Formula & Symmetry & System & Functional & Remark & Result \\
\hline
[Co(C$_2$H$_3$N$_3$)(H$_2$O)$_5$]²⁺ + C$_2$H$_3$N$_3$ ⇌ [Co(C$_2$H$_3$N$_3$)$_2$(H$_2$O)$_4$]²⁺ + H$_2$O in water & - & ligand, in any protonation state: 1,2,4-triazole & LC-ωPBE-D3(BJ)/SMD//B3LYP-D4 with no outer waters & the same calculation in ωB97M-V/SMD missed its lab check; the method's mean absolute error on like measurements is 8.8 log units & base-10 logarithm of the binding constant K at 25 °C 0.4 \\
W segregated to the coincidence interface between Ru(0001) and N-terminated wurtzite AlN(000$\bar{1}$) & - & 0.76 nm² of interface per solute atom, surface cell ratio 4:3, relative rotation 30°, residual AlN strain 0.5% / 0.5% & r2SCAN meta-GGA & not checked against measurements; an idealized interface, with no sites tried inside the AlN; includes a transfer of charge that parted faces wouldn't have & surface segregation energy, substitutional solute in bulk Ru to the AlN fracture surface, negative if bound -1.33 eV \\
Ru(0001) with a top layer of composition Ru0.75W0.25 & - & - & r²SCAN+rVV10 & the added element's arrangement is assumed & WF 5.21 eV \\
an adlayer of atomic H on Al/Sc-terminated Al3Sc(111) & - & 1.16 nm² cell & rev-vdW-DF2 & not checked against measurements; the surface itself rearranges; at best metastable in rev-vdW-DF2 & integral formation energy per adsorbate at 20.7 nm⁻², referred to gaseous H$_2$ -0.07 eV \\
reaction RhCp(CO)* → Rh(Cp)* + CO* on Rh(111) & - & - & optB88-vdW//rev-vdW-DF2 & the same calculation in rev-vdW-DF2 missed its lab check & E$_a$ from the adsorbed reactant 0.14 eV \\
LuGe$_2$ & Cmcm & - & r²SCAN + SOC & not checked against measurements & total Fermi surface area, summed over both spins 23.4 Å⁻²; ⟨v$_F$⟩ 8.78 ×10⁵ m/s; g(E$_F$), electronic density of states per atom at the Fermi level 0.377 states/(eV atom) \\
bare copper(111) & - & reaction [C2H3O2]* + HfCl4 → Cl* + [C2H3O2]HfCl3* at a full inhibitor layer of acetic acid (bound by AcOH → C2H3O2* + ½ H2; 6.7 per nm²), less one molecule per cell,, 1.48 nm² periodic slab model & rev-vdW-DF2//r²SCAN+rVV10 & not checked against measurements & reaction energy before product desorption, relative to the separated reactants -1.52 eV \\
AlB2-type TaB$_2$ & - & r2SCAN-optimized geometry & HSE06 + Boltzmann transport with a constant relaxation time & the same calculation in r2SCAN missed its lab check on Hall coefficients for a constant mean free path & ordinary Hall coefficient R$_0$ at 295 K in a weak field parallel to a (negative for electron-like carriers) -1.16 ×10⁻¹⁰ m³/C; ordinary Hall resistivity per unit field ρ$_H$/B at 295 K for weak B along c (negative for electron-like conduction) -0.967 ×10⁻¹⁰ m³/C; ordinary Hall coefficient R$_0$ in the weak-field limit at 295 K, averaged over directions (negative for electron-like carriers) -1.09 ×10⁻¹⁰ m³/C \\
amorphous oxide with a metal composition of In:Ga:Zn = 3:1:2 & - & In atom (neighbours O at 2.09, 2.10, 2.13, 2.14 and 2.16 Å; nearest metal Zn at 3.28 Å; 5.2 Å from the defect) at an O vacancy (charge +1; the missing O was bonded to 1 In, 1 Ga and 2 Zn; nearest metals Ga at 2.0 Å, Zn at 2.1 Å, Zn at 2.3 Å, In at 2.6 Å and Ga at 3.3 Å) & HSE06 on r²SCAN geometries & not checked against measurements; a learned potential made the glass; this method's Ga and In couplings were 30 to 70% too small in two measured radicals; the isotropic part lacks core polarization; this form is never the stable one in HSE06 & isotropic hyperfine parameter a for In-115 47.4 MHz; principal value of A(¹¹⁵In) with the smallest magnitude 46.2 MHz; intermediate-magnitude principal value of the ¹¹⁵In hyperfine tensor 46.5 MHz; largest-magnitude eigenvalue of the In-115 hyperfine matrix 49.6 MHz \\
gaseous Fe(chd)(CO)2 & - & name: dicarbonyl(1,3-cyclohexadiene)iron & PBE0-D3(BJ)//ωB97X-D3(BJ) & the triplet is spin-contaminated, so the true gap may differ much; a ground state's spin is unsure & ΔE(singlet → triplet) excluding zero-point energy -0.07 eV \\
Si–Si bond rupture in aqueous medium with HF as the etching species (silicon represented by the cluster SiH$_2$(SiH$_3$)–SiH$_3$) & - & 1 M etchant, +3 explicit H2O, direct reaction, no adduct formed & LC-ωPBE-D3(BJ)/SMD//B3LYP-D4 & this method missed its lab check & Gibbs free energy of the reactant complex relative to the separated reactants at 25 °C 27.2 kJ mol⁻¹; relative free energy of the TS (Si-F formation, Si-Si cleavage and 3 H transfers, separated reactants = 0, 25 °C) 116.0 kJ mol⁻¹; ΔG of the product complex vs. separated reactants (25 °C) -36.9 kJ mol⁻¹ \\
SiO$_2$/Si(001) (model 2) & - & O atom (bonded to 2 Si at 1.62 to 1.64 Å with an angle of 145°; 3.4 Å from the defect's centre; 1.4 Å into the amorphous SiO2 from the interface) at a Si dangling bond (backed by three Si, a model of the Pb1 centre) (charge 0; spin moment 1 μB; 1.1 Å into the Si from the interface) in a stack & HSE06 ΔSCF & atoms' shifts narrowly missed their lab check; one small model of the interface; the mean of any spin-split line & XPS binding-energy shift of O 1s from the same atom's defect-free value -0.04 eV \\
amorphous InGaZnO$_4$ with a low mass density of 5.53 g cm⁻³ & - & O atom (bonded to 2 Ga and 1 Zn at 1.79 to 2.07 Å), defect-free, melt-quenched sample 5 & r²SCAN with semicore states & such values missed their lab check; a learned potential made the glass & ¹⁷O NMR quadrupolar coupling parameter C_Q 5.27 MHz \\
bare W(110) surface relative to amorphous TiO$_2$ with 4.1 OH nm⁻² & - & initial uptake of tetrakis(dimethylamido)hafnium after the inhibitor acetic acid (100 Pa; a full layer wherever it stays), precursor pressure of 10 Pa & transition-state theory on optB88-vdW//r²SCAN+rVV10 (no better than guessing on published processes) & r2SCAN+rVV10 missed its lab check on sticking probabilities; first steps on ideal surfaces, not a film's selectivity; one patch of a glass that a learned potential made; the limits are for a further step that takes 1 s or no time; this approach missed its lab check on selectivity; uptake on TiO2 is rough; uptake on W(110) is rough & minimum log10 ratio of the uptake rate on W(110) to that on TiO$_2$ at 150 °C -30.1; minimum log10 ratio of the uptake rate on W(110) to that on TiO$_2$ at 250 °C -24.7; minimum log10 ratio of the uptake rate on W(110) to that on TiO$_2$ at 350 °C -21.0; upper end of the range of log10(rate on W(110) / rate on TiO$_2$) for uptake at 150 °C -21.9; upper end of the range of log10(rate on W(110) / rate on TiO$_2$) for uptake at 250 °C -15.5; upper end of the range of log10(rate on W(110) / rate on TiO$_2$) for uptake at 350 °C -11.2 \\
gas-phase dissociative electron attachment e⁻ + AlMe2(SH) → AlMe(SH) + CH3⁻ & - & - & B2GP-PLYP-D3(BJ)//ωB97X-D3(BJ) & not checked against measurements & thermodynamic energy threshold E$_{thr}$ at 0 K 3.48 eV \\
BN & F-43m & Si on B's site, charge +1, no free-carrier scattering, 1e20 defects/cm³ & PBEsol (partly with r²SCAN force constants) + T-matrix and Boltzmann transport & the same calculation in r2SCAN missed its lab check on dopants that give free carriers & average defect scattering rate of 3 THz phonons from mass contrast alone 0.047 ns⁻¹; average defect scattering rate of 4 THz phonons from mass contrast alone 0.16 ns⁻¹; average defect scattering rate of 6 THz phonons from mass contrast alone 1.1 ns⁻¹; average defect scattering rate of 8 THz phonons from mass contrast alone 4.9 ns⁻¹; average defect scattering rate of 12 THz phonons from mass contrast alone 75 ns⁻¹; average defect scattering rate of 16 THz phonons from mass contrast alone 75 ns⁻¹ \\